First-principles data

TaRuP in Pnma, r2SCAN structure, axes b < a < c / PBEsol + Boltzmann transport with a constant relaxation time (remark: the same calculation in r2SCAN missed its lab check on Hall coefficients for a constant mean free path; a component's sign depends on the scattering that is assumed; so anisotropic that a polycrystal's value can lie far from the mean) / ordinary Hall coefficient for B ∥ a and ω$_{cτ}$ ≪ 1 at 295 K (R$_{H}$ < 0 for electrons) 0.049 ×10⁻¹⁰ m³/C / ordinary Hall coefficient for B ∥ b and ω$_{cτ}$ ≪ 1 at 295 K (R$_{H}$ < 0 for electrons) -9.93 ×10⁻¹⁰ m³/C / ordinary Hall coefficient R$_{0}$ in the low-field limit (T = 295 K, H ∥ c, negative for electrons) -13.5 ×10⁻¹⁰ m³/C / low-field ordinary Hall constant at 295 K, averaged over field directions (positive if hole-like) -7.80 ×10⁻¹⁰ m³/C
Sr$_{3}$Hg$_{2}$ in P4/mbm, r2SCAN structure / HSE06 + Boltzmann transport with a constant mean free path (remark: the same calculation in r2SCAN missed its lab check; a lower, magnetic state may exist; the mean Hall coefficient's sign depends on the scattering that is assumed) / ordinary Hall coefficient for B ∥ a and ω$_{cτ}$ ≪ 1 at 295 K (R$_{H}$ < 0 for electrons) -4.12 ×10⁻¹⁰ m³/C / ordinary Hall coefficient R$_{0}$ in the low-field limit (T = 295 K, H ∥ c, negative for electrons) 2.58 ×10⁻¹⁰ m³/C / low-field ordinary Hall constant at 295 K, averaged over field directions (positive if hole-like) -1.89 ×10⁻¹⁰ m³/C
TaOsTe$_{4}$ in Pmn2$_{1}$, r2SCAN structure, axes a < b < c / PBEsol + Boltzmann transport with a constant mean free path (remark: the same calculation in r2SCAN missed its lab check; without dispersion, so weakly bound layers or chains may lie too far apart; so anisotropic that a polycrystal's value can lie far from the mean) / ordinary Hall coefficient for B ∥ a and ω$_{cτ}$ ≪ 1 at 295 K (R$_{H}$ < 0 for electrons) 30.3 ×10⁻¹⁰ m³/C / ordinary Hall coefficient for B ∥ b and ω$_{cτ}$ ≪ 1 at 295 K (R$_{H}$ < 0 for electrons) 10.1 ×10⁻¹⁰ m³/C / ordinary Hall coefficient R$_{0}$ in the low-field limit (T = 295 K, H ∥ c, negative for electrons) 4.92 ×10⁻¹⁰ m³/C / low-field ordinary Hall constant at 295 K, averaged over field directions (positive if hole-like) 15.1 ×10⁻¹⁰ m³/C
HfRuGe in P-62m, r2SCAN structure / r²SCAN + Boltzmann transport with a constant relaxation time (remark: this method missed its lab check on Hall coefficients for a constant mean free path; a component's sign depends on the scattering that is assumed; so anisotropic that a polycrystal's value can lie far from the mean) / ordinary Hall coefficient for B ∥ a and ω$_{cτ}$ ≪ 1 at 295 K (R$_{H}$ < 0 for electrons) 0.582 ×10⁻¹⁰ m³/C / ordinary Hall coefficient R$_{0}$ in the low-field limit (T = 295 K, H ∥ c, negative for electrons) -14.8 ×10⁻¹⁰ m³/C / low-field ordinary Hall constant at 295 K, averaged over field directions (positive if hole-like) -4.53 ×10⁻¹⁰ m³/C